Computed values

Compound & Space group & Theory & N(E) within ~0.2 eV of E$_F$ [states/eV per atom] \\
\hline
orthorhombic NbHf$_2$ZrN$_4$ & Cmmm, no. 65 & PBEsol & 0.369 \\